Formula  Space group  System  Functional  Remark  Result
hydroxylated α-cristobalite SiO₂(101) (single silanols, 4.9 OH/nm²)  -  surface O atom (bonded to Si, and to Al of the adsorbate; 0.3 Å below the adsorbate-free surface's top heavy atom) beside the adsorbed product of the step O-AlMe2* + H2O → O-AlMe(OH)* + CH4 (earlier: AlMe3 monomer binds at O-H and loses Me as CH4), coverage 0.61 per nm²  HSE06 ΔSCF on r2SCAN+rVV10 geometries  its lab check passed, but had no case like this; the product may have lower forms  O 1s binding energy (referenced to the vacuum level of the adsorbate-free surface, calibrated to one measured line) 536.74 eV; O 1s BE shift from the substrate signal -1.21 eV
Si  -  substitutional Zn atom, charge -1, spin 1/2, about Cs symmetry  r2SCAN on HSE06 geometries  -  spin population summed over all Si atoms 0.89 electrons; spin population summed over all Zn atoms 0.11 electrons
amorphous Si3N4 with 4.3 NH2 and 4.3 NH per nm²  -  reaction Mo(CO)6 → MoC6O6(NH2)* (in which the surface's Si-N bond parts, with what it took from the surface in brackets) at a full inhibitor layer of butyltrihydroxysilane (bound by Si(nBu)(OH)3 + NH2* → SiC4H11O3* + NH3; 3.4 per nm²), less one molecule per cell,, 1.16 nm² cell, gas at 10 Pa  transition-state theory on optB88-vdW//r2SCAN+rVV10  not checked against measurements; its edge-sharing tetrahedra may be unusually reactive; one patch of a glass that a learned potential made; the reference layer relaxed to a lower form; the slab has a lower form; with estimated vibrations  log10 of the rate constant from the adsorbed state in s⁻¹ at 250 °C -9.1
the reaction Al(acac)Cl2* → Al(acac)Cl* + Cl* on Al-terminated θ-CuAl2(001)  -  acac: acetylacetonate  harmonic transition-state theory on RPBE//rev-vdW-DF2  an adsorbate has partly split  log10(k_1/s⁻¹), forward step, T = 200 °C 10.3; log10(k_1/s⁻¹), forward step, T = 300 °C 10.7; log10(k_1/s⁻¹), forward step, T = 400 °C 11.0
anti-aligned bilayer ZrSe₂ under interlayer sliding (initial stacking AbC AcB, final stacking AbC BaC)  -  at -2% biaxial strain, sites lettered from the bottom, anions in capitals  rev-vdW-DF2  the same calculation in r2SCAN+rVV10 missed its lab check; rough, as the gap is nearly or fully closed; sensitive to the choice of valence shells  shear soliton width (Frenkel-Kontorova model) 4.40 nm
an isolated pair of neutral N and Pd atoms  -  lowest electronic state found, spin-unrestricted  scalar-relativistic ωB97M-V  unlike r2SCAN's  difference between the numbers of majority- and minority-spin electrons at 1.1 Å 1
ethylbenzene adlayer on Mo(110)  -  1.12 nm² cell, PhEt: ethylbenzene  rev-vdW-DF2  not checked against measurements; a forced packing, past saturation  average chemisorption or physisorption energy per adsorbate at 3.6 per nm², negative if bound -1.09 eV
clean RuAl(110) slab  -  surface Ru atom (bonded to 6 Al and 4 Ru, and to N of the adsorbate; 0.3 Å above the adsorbate-free surface's top heavy atom; one of 2 alike) beside intact adsorbed Ta(NMe2)5, coverage 1.00 per nm²  r2SCAN ΔSCF on r2SCAN+rVV10 geometries  its lab check passed, but had no case like this; its calibration, in a metal, may not carry over; at best metastable, as a reacted form is lower  ruthenium 3d5/2 electron binding energy below the Fermi level after calibration against a single experimental peak 279.02 eV
gas-phase ion-pair formation e⁻ + SiCl(NMe2)3 → Si(NMe2)3⁺ + Cl⁻ + e⁻  -  -  ωB97M-V//ωB97X-D3(BJ)  not checked against measurements  thermochemical onset at 0 K 6.41 eV
adsorbed AlHCl₂ on Rh(111)  -  -  RPBE//rev-vdW-DF2  the same calculation in rev-vdW-DF2 missed its lab check on binding energies  G_ads (harmonic), 10 Pa, 200 °C -0.68 eV; G_ads (harmonic), 10 Pa, 300 °C -0.44 eV; G_ads (harmonic), 10 Pa, 400 °C -0.19 eV
reaction NH2* + NH* → NH3* + N* on Hf/N-terminated HfN(100)  -  -  r2SCAN+rVV10//rev-vdW-DF2  the same calculation in rev-vdW-DF2 missed its lab check; the program warned about an electronic state; the top lies below the separated reactants or products  activation energy E_a (reference: reactants adsorbed separately) 1.21 eV
InP  -  Mo interstitial  r2SCAN+rVV10 with HSE06 band edges  a lower state may be missing; less sure for a partly filled d or f shell; a charge may not be stable; an unsure finite-size correction  trap level E_t − E_v (2+/3+) 0.25 eV; trap depth E_c − E_t (2+/3+) 1.16 eV
MoP  P-6m2  Co impurity, rich limits set by the pure elements or spontaneous vacancies, ignoring other compounds  optB86b-vdW on r2SCAN geometries  the same calculation in r2SCAN missed its lab check  Q (V_Mo mechanism, equilibrium, Mo-rich, from the most stable site) 5.87 eV; equilibrium activation energy for diffusion by the Mo vacancy mechanism, relative to its most stable site (P-rich limit) 4.50 eV
freestanding polar orthorhombic (Pmn2_1) HfO₂ (100) slab with 3 cation layers  -  indexed on a 3.4 × 5.1 × 3.8 Å cell, bare  r2SCAN+rVV10  not checked against measurements; it may have no barrier to the lower form; only metastable; the k-mesh can miss a band edge  mean ionization potential (IP) of the top and bottom surfaces 5.20 eV; mean electron affinity of the two faces 2.22 eV; calculated band gap (counting any surface states) 2.98 eV
reaction Ru(chd)* + O* → Ru* + cyclo[CH(O)CH2CH2CHCHCH]* on Ru(10-11)  -  chd: 1,3-cyclohexadiene  rev-vdW-DF2  this method missed its lab check; the saddle is only one stage's, and another may be higher; DFT didn't follow the whole path  activation energy E_a (reference: reactants adsorbed separately) 1.94 eV
4H-CSi  -  vacancy-F pair (v_Si–Fᵢ), 4H polytype, charge -1, spin 1, on the hexagonal site of Si, about Cs symmetry, nucleus: Si with 4 C at 1.82 to 1.90 Å, 1.82 Å from the atom with the most spin, mean of 4 alike  PBEsol on HSE06 geometries  -  Voronoi spin population of the atom 0.010 electrons